Simulation summary

Calculations on antisite Al on the Si sublattice in CaAl2SiO6 (space group Cc) with r2SCAN with HSE06 band edges (remark: further charges may be stable) yield a ZPL position for electron capture by a center of charge 0 of 4.96 eV, a Franck–Condon shift for electron capture at charge 0 of 1.28 eV, a mean phonon energy of the q → q − 1 electron-capture transition with q = 0 of 72 meV, a lower-bound estimate of the Huang–Rhys parameter S for electron trapping in charge state 0 of 17.7, a configuration-coordinate crossing-point barrier for electron capture by the 0 charge state of 2.63 eV and a photoluminescence peak energy for radiative recombination of a conduction-band electron with the defect in charge state 0 of 3.67 eV.
With r2SCAN with HSE06 band edges, we obtain for antisite Hf on the Ba sublattice in BaHf(BO3)2 (space group R-3c) a zero-phonon line for hole capture in charge state +1 of 4.10 eV, a Franck–Condon shift for hole capture at charge +1 of 1.29 eV, a mean phonon energy ħω for hole capture at q = +1 of 71 meV, a lower limit of the Huang-Rhys parameter for hole capture at q = +1 of 18.1, a classical hole capture barrier from the configuration coordinate diagram (initial charge +1) of 1.54 eV and a photoluminescence peak energy for radiative recombination of a valence-band hole with the defect in charge state +1 of 2.81 eV.
Calculations on interstitial Si in Ca2SiS4 (space group Pnma) with r2SCAN with HSE06 band edges yield a ZPL position for electron capture by a center of charge +1 of 2.27 eV, a Franck–Condon shift for electron capture at charge +1 of 1.17 eV, a photoluminescence peak energy for radiative recombination of a conduction-band electron with the defect in charge state +1 of 1.10 eV and a PL FWHM (300 K, electron capture, initial charge +1) of 0.59 eV.
With r2SCAN+rVV10 with HSE06 band edges, we obtain for a Cr atom occupying a Ge lattice site in α-GeTe a zero-phonon line for hole capture in charge state -1 of 0.44 eV, a Franck–Condon shift for hole capture at charge -1 of 0.06 eV, a photoluminescence peak energy for radiative recombination of a valence-band hole with the defect in charge state -1 of 0.38 eV and a photoluminescence linewidth at 300 K for recombination of a valence-band hole with the defect in charge state -1 of 0.14 eV.
Calculations on Mo on V's site in brannerite-type ZnV2O6 (space group C2/m) with r2SCAN with HSE06 band edges (remark: further charges may be stable) yield a zero-phonon line for hole capture in charge state 0 of 3.19 eV, a Franck–Condon shift for hole capture at charge 0 of 0.66 eV, a mean phonon energy ħω for hole capture at q = 0 of 73 meV, a lower limit of the Huang-Rhys parameter for hole capture at q = 0 of 9.0, a classical hole capture barrier from the configuration coordinate diagram (initial charge 0) of 2.42 eV and a photoluminescence peak energy for radiative recombination of a valence-band hole with the defect in charge state 0 of 2.53 eV.
With r2SCAN with HSE06 band edges, we obtain for a N atom occupying an O lattice site in CdZn3O4 (space group Pmn21) (2a (0, 0.16, 0.58)) a zero-phonon line for hole capture in charge state -1 of 1.45 eV, a Franck–Condon shift for hole capture at charge -1 of 0.39 eV, a mean phonon energy ħω for hole capture at q = -1 of 41 meV, a lower limit of the Huang-Rhys parameter for hole capture at q = -1 of 9.4, a classical hole capture barrier from the configuration coordinate diagram (initial charge -1) of 0.73 eV and a photoluminescence peak energy for radiative recombination of a valence-band hole with the defect in charge state -1 of 1.06 eV.
With r2SCAN with HSE06 band edges, we obtain for a Mg atom occupying a Lu lattice site in fergusonite LuTaO4 (space group C2/c) a ZPL position for electron capture by a center of charge 0 of 4.91 eV, a Franck–Condon shift for electron capture at charge 0 of 1.54 eV, a mean phonon energy of the q → q − 1 electron-capture transition with q = 0 of 43 meV, a lower-bound estimate of the Huang–Rhys parameter S for electron trapping in charge state 0 of 35.8, a configuration-coordinate crossing-point barrier for electron capture by the 0 charge state of 1.85 eV and a photoluminescence peak energy for radiative recombination of a conduction-band electron with the defect in charge state 0 of 3.37 eV.
Calculations on the Cu interstitial in ScF3 (space group Pm-3m) with r2SCAN with HSE06 band edges (remark: further charges may be stable) yield a ZPL position for electron capture by a center of charge +2 of 5.01 eV, a Franck–Condon shift for electron capture at charge +2 of 1.84 eV, a mean phonon energy of the q → q − 1 electron-capture transition with q = +2 of 51 meV, a lower-bound estimate of the Huang–Rhys parameter S for electron trapping in charge state +2 of 35.8, a configuration-coordinate crossing-point barrier for electron capture by the +2 charge state of 1.37 eV and a photoluminescence peak energy for radiative recombination of a conduction-band electron with the defect in charge state +2 of 3.17 eV.